hexagonal Sn2NiSc6 (space group P-62m) by r2SCAN => ρ × λ (worst axis) 65.4 ×10⁻¹⁶ Ω m², transport spin polarisation 30 %
AuSnTe (space group Pmn21) by r2SCAN+rVV10 (remark: metallic, and in good metals electrons carry most of the heat) => ratio of bulk to shear moduli (K/G) 4.12, P-wave velocity VP 3.25 km s⁻¹, transverse sound velocity 1.39 km s⁻¹, average sound speed v_avg 1.57 km s⁻¹, θ_Debye 156 K, theoretical minimum κL 0.37 W/(m·K)
monoclinic VTiCa2O6 (space group P2_1/m) by r2SCAN+U => average spin moment per V atom including induced moments 1 μB
tetragonal RhMg4 (space group I4/m) by r2SCAN => hyperbolic bandwidth 0.00 eV, average interband contribution to Im(ε) in the 800–2500 nm range 35
tetragonal Pd6YCa (space group P4/mmm) by r2SCAN => density of states at the Fermi energy 0.65 per eV per atom
hexagonal Ga3In2NiY3 (space group P-62m) by r2SCAN => interband ε2 at 0.5 eV 49, interband ε2 at 0.75 eV 32, interband ε2 at 1 eV 30, interband ε2 at 1.25 eV 35, interband ε2 at 1.5 eV 29, interband ε2 at 2 eV 19
monoclinic FeCrP (space group P2_1/m) by r2SCAN => minimum iron–phosphorus bond distance d_min 2.20 angstrom, minimum chromium–phosphorus bond distance d_min 2.36 angstrom
tetragonal MnCr2GeN (space group I4/mcm) by r2SCAN => bare intraband plasma frequency ħω_p 3.96 eV, minimum unscreened plasma energy over polarizations 3.45 eV, lowest-energy plasmon 16.58 eV, solar absorptance at zero transmittance 47 %, luminous transmittance T_lum for a 10 nm thin film 25 %, hyperbolic bandwidth 0.00 eV
triclinic MnBi2YO6 (space group P1) by r2SCAN+U => formation energy relative to the convex hull 90 meV/atom, crystallographic density Dx 7.52 g/cm³, formation energy with SOC -2.033 eV atom⁻¹
monoclinic Tl5RbBr6 (space group C2/m) by r2SCAN+rVV10 => average Bader volume of Rb 28.5 Å³, average Bader volume of Tl 33.3 Å³, average Bader volume of Br 40.6 Å³
orthorhombic Au2Ag (space group Cmcm) by r2SCAN => avg. Bader charge (Ag) 0.26 e, avg. Bader charge (Au) -0.13 e
trigonal Zn2Pd3Zr (space group P-3m1) by r2SCAN => cell volume per atom 16 Å3/atom
orthorhombic Ga3AuY4 (space group Pmm2) by r2SCAN => CIELAB lightness L* 75, a* value -1, CIE b* 13, C* value in CIELAB color space 13
trigonal Al6PtY2 (space group P-3m1) by r2SCAN => minimum platinum–aluminum bond distance d_min 2.56 angstrom, minimum yttrium–aluminum bond distance d_min 3.10 angstrom
hexagonal Ru2Mg4GeSi (space group P-6m2) by r2SCAN => ε1 at 633 nm -3.3, ε2 at 633 nm 10
orthorhombic In2Au6La (space group Immm) by r2SCAN => cell volume per atom 22 Å3/atom
monoclinic CoMg3La (space group P2_1/m) by r2SCAN => avg. Bader charge (La) 0.86 e, avg. Bader charge (Mg) 0.68 e, avg. Bader charge (Co) -2.88 e
monoclinic ZnRuLa (space group P2_1/c) by r2SCAN => zinc 3d occupation number per atom 9.9, normalized first moment of the occupied Zn 3d projected density of states about EF -7.14 eV
Au2InSn (space group Pm) by r2SCAN => interband ε2 at 0.5 eV 88, interband ε2 at 0.75 eV 73, interband ε2 at 1 eV 58, interband ε2 at 1.25 eV 45, interband ε2 at 1.5 eV 38, interband ε2 at 2 eV 17
monoclinic TaCa3O6 (space group C2/m) by r2SCAN => volume scaling exponent of the magnetic moment 0.19, bulk modulus −V(∂P/∂V) 116 GPa
orthorhombic Gd3IO8 (space group Cmcm) by r2SCAN => electron effective mass along c 0.56 m_e, electron effective mass along b 1.1 m_e, electron effective mass along a 1.4 m_e
tetragonal Pd2BaSi4 (space group I4/mmm) by r2SCAN => plasma energy ħω_p 4.06 eV, RMS Fermi velocity 4.89 ×10⁵ m/s, λ × ρ0 16.3 ×10⁻¹⁶ Ω m², smallest principal plasma frequency 3.59 eV, maximum plasma frequency 4.27 eV, figure of merit ρλ along the optimal transport axis 15.2 ×10⁻¹⁶ Ω m²
orthorhombic Ga3Sr2Ge (space group Pmm2) by r2SCAN => compression modulus 51 GPa
VOF (space group P21) by r2SCAN+U => cell volume per atom 11 Å3/atom
cubic SnSc3N (space group Pm-3m) by r2SCAN => density of states at the Fermi energy including spin-orbit interaction 0.57 per eV per atom
tetragonal Sn6PdBa (space group P4/mmm) by r2SCAN => average interband contribution to Im(ε) in the 800–2500 nm range 40
2H ε-GaSe by r2SCAN+rVV10 => gallium 4s occupation number per atom 1.1, normalized first moment of the occupied Ga 4s projected density of states about the VBM -6.90 eV, gallium 4p occupation number per atom 1.8, selenium 4p occupation number per atom 4.4, normalized first moment of the occupied Se 4p projected density of states about the VBM -3.31 eV
monoclinic Sn2NpTl3S6 (space group C2/m) by r2SCAN+rVV10 => minimum neptunium–sulfur bond distance d_min 2.69 angstrom, minimum tin–sulfur bond distance d_min 2.79 angstrom, minimum thallium–sulfur bond distance d_min 3.17 angstrom
monoclinic ZnSrB2O5 (space group C2) by r2SCAN => ratio of bulk to shear moduli (K/G) 2.21, P-wave velocity VP 5.26 km s⁻¹, transverse sound velocity 2.79 km s⁻¹, average sound speed v_avg 3.12 km s⁻¹, θ_Debye 408 K, theoretical minimum κL 1.2 W/(m·K)
orthorhombic C4H2BrIN2 (space group Pnma) by r2SCAN+rVV10 => minimum carbon–hydrogen bond distance d_min 1.08 angstrom, minimum carbon–nitrogen bond distance d_min 1.32 angstrom, shortest C–C distance 1.39 angstrom, minimum carbon–bromine bond distance d_min 1.88 angstrom, minimum carbon–iodine bond distance d_min 2.11 angstrom
monoclinic C2H4K2N8O2 (space group P2_1/c) by r2SCAN+rVV10 shifted to the HSE06 gap => absorption threshold for vertical transitions at α = 1 μm⁻¹ 5.62 eV, calculated absorption edge offset above Eg 0.17 eV, absorption threshold for vertical transitions at α = 10 μm⁻¹ 5.62 eV, α_direct at λ = 589 nm 0.00 per μm, photovoltaic efficiency limit of a 0.5 μm film from direct optical transitions 0.0 %
Nb6RhIr (space group Pm-3) by r2SCAN => CIELAB lightness L* 85, a* value -2, CIE b* 2, C* value in CIELAB color space 3